* thermal Ni(CH2CHCH2)Cp/H₂O₂ ALD of Ni on Ni(111), doses: 10 Pa for 2 s then 100 Pa for 10 s, with 5 s purges: a mean-field microkinetic model on optB88-vdW//rev-vdW-DF2 (worse than guessing on published processes) (remark: this model missed its lab check; the model has no sink for the precursor's carbon, so any that stays limits growth) lower limit of the ALD temperature window (scanned from 50 to 400 °C) 275 °C
* Rh thermal ALD on Rh(211) (precursor: RhCp(1,3-butadiene), reactant: O₃), doses: 10 Pa for 2 s then 100 Pa for 10 s, with 5 s purges: a mean-field microkinetic model on optB88-vdW//rev-vdW-DF2 (worse than guessing on published processes) (remark: this model missed its lab check; every site acts as a step edge in the model; the precursor already loosens a ligand as it lands; the model has no sink for the precursor's carbon, so any that stays limits growth; crowding rests on a rough rule; saturation is unsure, as dense layers rebuild the surface) lower limit of the ALD temperature window (scanned from 50 to 400 °C) 225 °C
* Co(tmeda)Cl₂/purge/Si₃H₈/purge thermal ALD cycle for CoSi₂ on CoSi₂(110) (Co/Si termination), doses: 10 Pa for 2 s then 100 Pa for 10 s, with 5 s purges, tmeda: tetramethylethylenediamine: a mean-field microkinetic model on rev-vdW-DF2 (worse than guessing on published processes) (remark: this model missed its lab check; growth from the precursor alone may be false; the model has no sink for the precursor's carbon, so any that stays limits growth; some by-products' volatility is assumed; saturation is unsure, as dense layers rebuild the surface; a dose's limit may be the assumed depth at some temperatures) lower limit of the ALD temperature window (scanned from 50 to 400 °C) 250 °C
* thermal Co(EtCp)2/O₂ ALD of Co on Co(0001), doses: 10 Pa for 2 s then 100 Pa for 10 s, with 5 s purges: a mean-field microkinetic model on rev-vdW-DF2 (worse than guessing on published processes) (remark: this model missed its lab check; the growth of metal is probably false, as such processes give oxides; may miss an oxide, with no Hubbard U; the model has no sink for the precursor's carbon, so any that stays limits growth; saturation is unsure, as dense layers rebuild the surface; rests on which adsorbates are assumed to crowd each other; the precursor may go on decomposing, so the real window may end far lower; the film may be impure) lower limit of the ALD temperature window (scanned from 50 to 400 °C) 275 °C
* thermal ALD cycle IrH(PF₃)₄/purge/NH₃/purge/H₂/purge for Ir growth on Ir(111), doses: 10 Pa for 2 s then 100 Pa for 10 s then 100 Pa for 10 s, with 5 s purges: a mean-field microkinetic model on r2SCAN+rVV10//rev-vdW-DF2 (worse than guessing on published processes) (remark: this model missed its lab check; near this end, growth that counts as self-limited may still rise with the dose) lower limit of the ALD temperature window (scanned from 50 to 400 °C) 375 °C, highest temperature of the ALD window, scanned from 50 to 400 °C 375 °C
* thermal ALD of Cu on Cu(111) from Cu(acac)2, then CH3CH2OH, doses: 10 Pa for 2 s then 100 Pa for 10 s, with 5 s purges, acac: acetylacetonate: a mean-field microkinetic model on rev-vdW-DF2 (worse than guessing on published processes) (remark: this model missed its lab check; the precursor already loosens a ligand as it lands; the model has no sink for the precursor's carbon, so any that stays limits growth) lower limit of the ALD temperature window (scanned from 50 to 400 °C) 50 °C
* thermally driven ALD of molybdenum on Mo(111) with [MoCp(η3-C3H5)(CO)2] in the first half-cycle and O₂ in the second, doses: 10 Pa for 2 s then 100 Pa for 10 s, with 5 s purges: a mean-field microkinetic model on RPBE//rev-vdW-DF2 (worse than guessing on published processes) (remark: this model missed its lab check; the growth of metal is probably false, as such processes give oxides; the precursor already loosens a ligand as it lands; the model has no sink for the precursor's carbon, so any that stays limits growth; saturation is unsure, as dense layers rebuild the surface; near this end, the outcome rests on a by-product's vapour pressure, which is very unsure) lower limit of the ALD temperature window (scanned from 50 to 400 °C) 300 °C
* Ru thermal ALD on Ru(10-15) with Ru(chd)(CO)₃ as the precursor and H₂ as the co-reactant, doses: 10 Pa for 2 s then 100 Pa for 10 s, with 5 s purges, chd: 1,3-cyclohexadiene: a mean-field microkinetic model on rev-vdW-DF2 (worse than guessing on published processes) (remark: this model missed its lab check; every site acts as a step edge in the model; the precursor already loosens a ligand as it lands; the model has no sink for the precursor's carbon, so any that stays limits growth; rests on which adsorbates are assumed to crowd each other; the precursor may go on decomposing, so the real window may end far lower; the film may be impure; by-products leave only because the model's crowding weakens their binding) lower limit of the ALD temperature window (scanned from 50 to 400 °C) 50 °C